DFT results

Within hybrid DFT (HSE06), the (100) surface of PtPd4Bi (C2/m) (9.3 Å film) is found to have a near-Fermi-level density of states (DOS, window half-width ≈ 0.2 eV) of 0.431 states/eV per atom.
Within DFT (r2SCAN), the (11$\bar{2}$0) face of Co$_{2}$Ag$_{3}$Cu intermetallic (#156) (film 6.7 angstroms in thickness) is found to have a near-Fermi-level density of states (DOS, window half-width ≈ 0.2 eV) of 0.468 states/eV per atom, a spin polarization near the Fermi level of -35.37 % and a maximum spin magnetic moment on a single atom of 2.102 μ_B.
BaIn$_{3}$Bi intermetallic (#107) was studied in hybrid DFT (HSE06), where its near-Fermi-level density of states (DOS, window half-width ≈ 0.2 eV) equals 0.343 states/eV per atom.
Within DFT (r2SCAN), a (10-10) film of Y3Pt2AuZn3 (about 13 Å thick, with La for the outermost Y) is found to have a near-Fermi-level density of states (DOS, window half-width ≈ 0.2 eV) of 0.679 states/eV per atom.